First-principles data

InAs (indium(III) arsenide) [F$\bar{4}$3m], compressed along the [100] axis, cell otherwise free to relax; r²SCAN; stiffness of the softest long-wavelength acoustic wave (at 20% compressive strain) 6.2 GPa
FeAl [Pm-3m], in tension along [111], other stresses relaxed; r²SCAN (remark: a lower, probably false magnetic state was set aside; run without spin, though a magnetic state lies lower at the highest stress; past the first instability in r2SCAN); stiffness of the softest long-wavelength acoustic wave (at 17.5% tensile strain) 16.2 GPa; stiffness of the softest long-wavelength acoustic wave (at 20% tensile strain) 14.3 GPa
Ru$_{2}$Al$_{3}$ intermetallic [I4/mmm], Os$_{2}$Al$_{3}$-type phase, under pure shear stress on (010) along [100]; r²SCAN (remark: past the first instability in r2SCAN); stiffness of the softest long-wavelength acoustic wave (at 24.5% shear strain) 16.8 GPa; stiffness of the softest long-wavelength acoustic wave (at 28% shear strain) 11.2 GPa
NaCl (table salt) [Fm$\bar{3}$m], fully relaxed (111)[11$\bar{2}$] shear deformation; r²SCAN (remark: past the first instability in r2SCAN); stiffness of the softest long-wavelength acoustic wave (at 28% shear strain) 2.0 GPa; stiffness of the softest long-wavelength acoustic wave (at 31.5% shear strain) 0.3 GPa; stiffness of the softest long-wavelength acoustic wave (at 35% shear strain) -1.3 GPa
CdTe [F-43m], in shear on (111) along [-1-12], other stresses relaxed; r²SCAN (remark: past the first instability in r2SCAN); stiffness of the softest long-wavelength acoustic wave (at 28% shear strain) -0.5 GPa; stiffness of the softest long-wavelength acoustic wave (at 31.5% shear strain) -1.6 GPa; stiffness of the softest long-wavelength acoustic wave (at 35% shear strain) -2.7 GPa
Ru (ruthenium metal) [Fm$\bar{3}$m], equitriaxial tensile stress state; r²SCAN (remark: run without spin, though a magnetic state lies lower at the highest stress); stiffness of the softest long-wavelength acoustic wave (at 2% mean linear strain) 108.7 GPa
TaSi$_{2}$ (tantalum disilicide) [P6$_{2}$22], C40-type structure, tensile axis [2$\bar{1}$$\bar{1}$0], uniaxial stress state; r²SCAN; stiffness of the softest long-wavelength acoustic wave (at 15% tensile strain) 34.9 GPa
PdSi (palladium monosilicide) [Pnma], isostructural with MnP, axes chosen so that b < a < c, pulled parallel to [001], only the axial stress nonzero; r²SCAN; stiffness of the softest long-wavelength acoustic wave (at 12.5% tensile strain) 10.7 GPa
NiAl$_{3}$ (nickel trialuminide) [Pnma], cementite-type structure, axes c < a < b, in tension along [010], other stresses relaxed; r²SCAN (remark: past the first instability in r2SCAN); stiffness of the softest long-wavelength acoustic wave (at 12.5% tensile strain) -6.3 GPa
BP (boron phosphide) [F$\bar{4}$3m], fully relaxed (111)[1$\bar{1}$0] shear deformation; r²SCAN; stiffness of the softest long-wavelength acoustic wave (at 28% shear strain) 16.6 GPa
Ga2O3 [C2/m], β-gallia-type structure, axes b < c < a, β = 104°, in compression along [001], other stresses relaxed; r²SCAN; stiffness of the softest long-wavelength acoustic wave (at 10% compressive strain) 8.6 GPa
Sn (tin) [I4$_{1}$/amd], β-Sn-type lattice, uniaxial tension in the [001] direction, transverse and shear stresses relaxed; r²SCAN (remark: past the first instability in r2SCAN); stiffness of the softest long-wavelength acoustic wave (at 5% tensile strain) -3.5 GPa; stiffness of the softest long-wavelength acoustic wave (at 7.5% tensile strain) -10.6 GPa; stiffness of the softest long-wavelength acoustic wave (at 12.5% tensile strain) -17.5 GPa
CdS [F-43m], in shear on (111) along [11-2], other stresses relaxed; r²SCAN; stiffness of the softest long-wavelength acoustic wave (at 42% shear strain) 1.9 GPa
Al$_{3}$Sc (scandium trialuminide) [Pm$\bar{3}$m], L1_2, 8 GPa constant pressure, tensile load along [100], other stress components relaxed, stress and strain referenced to the state under pressure; r²SCAN; stiffness of the softest long-wavelength acoustic wave (at 15% tensile strain) 0.3 GPa
Cu [Fm-3m], in uniaxial strain normal to (100), lateral lattice held; r²SCAN (remark: past the first instability in r2SCAN); stiffness of the softest long-wavelength acoustic wave (at 15% tensile strain) -1.5 GPa
ZnO [P63mc], wurtzite structure, under a constant hydrostatic tension of 2 GPa, in shear on (0001) along [1-100], other stresses relaxed, stress and strain counted from the hydrostatic state; r²SCAN; stiffness of the softest long-wavelength acoustic wave (at 31.5% shear strain) 5.8 GPa